First-principles data

1. ScRhAu2 (P4/mmm), +1.5% uniaxial strain along [110]: DFT (LDA) density of electronic states g(E) within roughly 0.2 eV on either side of the Fermi level 0.135 states/eV per atom, energy difference ΔE with respect to the unstrained lattice 1.289 meV per atom, uniaxial stress (+ tensile, − compressive) 1.952 GPa
2. CSc2SiTi (No. 123), at the lattice parameters of Sc2TiGaC: hybrid DFT (HSE06) (remark: without LO-TO splitting) highest-frequency Γ mode without LO–TO splitting 618 1/cm
3. InLuSe2 (No. 8): hybrid DFT (HSE06) (remark: doubtful) effective mass of electrons 0.41 mₑ
4. KCuCl2 (I-42d): PET-MAD-S 1.6+D3(BJ) (machine-learned potential) (remark: doubtful: it relaxed to a cell whose proportions differ from the given one's by over 8%) bulk elastic modulus 29 GPa
5. AgSe3SrY (No. 12): hybrid DFT (HSE06) computed E_gap 1.58 eV
6. BeS4Zn3 (No. 121): DFT (PBEsol) bulk elastic modulus 83 GPa
7. W2N (Pmmn): hybrid DFT (HSE06) cell volume per atom 11.9 Å³ per atom
8. CuHfSi2 (No. 129), +2.4% biaxial strain parallel to (001): DFT (r2SCAN) (remark: without LO-TO splitting) highest-frequency Γ mode without LO–TO splitting 345 1/cm